Computed values

We ran DFT-r2SCAN on the orthorhombic O4SiSr2 (010) surface [Fddd, no. 70] (5.1 Å slab) and found that its CBM depth below vacuum is 2.03 eV.
When a two-dimensional crystal of rhombohedral At2Cd [R-3m, no. 166] (4-layer) is calculated with r²SCAN+D3(BJ), the CBM depth below vacuum is 4.00 eV.
When the (010) surface of Sn3GeSe4 [P2/c] (16.6 Å film) is calculated with rMS-RPBEl, the CBM depth below vacuum is 3.87 eV.
We ran N12-SX on the (110) surface of InAlAsSb [Pmn21] (11.2 Å film) and found that its CBM depth below vacuum is 3.46 eV.
We ran DFT-r2SCAN on the rhombohedral GeHfO3 (11-20) surface [R3m, no. 160] (5.8 Å slab) and found that its CBM depth below vacuum is 2.66 eV.
When the (100) surface of TeSe [P212121] (9.5 Å film) is calculated with TASK, the CBM depth below vacuum is 4.32 eV.
We ran DFT-r2SCAN on the orthorhombic CdCu2S2SiTe2 (110) surface [Fmm2, no. 42] (5.8 Å slab) and found that its CBM depth below vacuum is 4.66 eV.
We ran DFT-r2SCAN on the orthorhombic Ba2HgSb2 (100) surface [Cmc2_1, no. 36] (4.9 Å slab) and found that its CBM depth below vacuum is 1.40 eV.
We ran DFT-PBEsol on the monoclinic Pb4SSeTe2 (010) surface [C2/m, no. 12] (11.0 Å slab) and found that its CBM depth below vacuum is 4.33 eV.
When the monoclinic LaS6Y3 (010) surface [P2_1/m, no. 11] (6.0 Å slab) is calculated with SG4, the CBM depth below vacuum is 3.63 eV.
When the point defect P(Si) in a sheet of CSi (6.25% P-doped) is calculated with SCAN, the CBM depth below vacuum is 2.65 eV.
We ran rMS-RPBEl on a (110) film of InP (about 10 Å thick, with As for the outermost P) and found that its CBM depth below vacuum is 3.80 eV.